Computed values

- Sc₂Zr₃Ge₃B (P6₃/mcm, #193): DFT (r2SCAN) (remark: the magnetic order is undecided) magnetic moment per atom 0.00 μB/atom
- Mg₆CoNi₂ (C222, #21): DFT (PBE) magnetic moment per atom 0.00 μB/atom
- orthorhombic TlBr: DFT (PBE) magnetic moment per atom 0.00 μB/atom
- La₂NiScO₆ (P2₁/c, #14): DFT (r2SCAN) (remark: the magnetic order is undecided) magnetic moment per atom 0.00 μB/atom
- KGaGe₂S₆ (P1, #1): r²SCAN+rVV10 magnetic moment per atom 0.00 μB/atom
- Lu₃Ni₂TaO₉ (Pna2₁, #33): r²SCAN+U magnetic moment per atom 0.00 μB/atom
- Na₃ICl₂ (Cmcm, #63): DFT (PBE) magnetic moment per atom 0.00 μB/atom
- V₃O₇ (I4̄, #82): DFT (PBE) magnetic moment per atom 0.00 μB/atom
- BaU₂O₇ (I4₁/amd, #141): r²SCAN+U magnetic moment per atom 0.00 μB/atom
- TlPrI₆ (P2/m, #10): r²SCAN+rVV10 (remark: 4f moments left out) magnetic moment per atom 0.00 μB/atom
- ThCr2Si2-type TlCo₂Se₂ (I4/mmm, #139): r²SCAN+rVV10 magnetic moment per atom 0.00 μB/atom
- NaCo₃O₆ (Cm, #8): r²SCAN+U magnetic moment per atom 0.00 μB/atom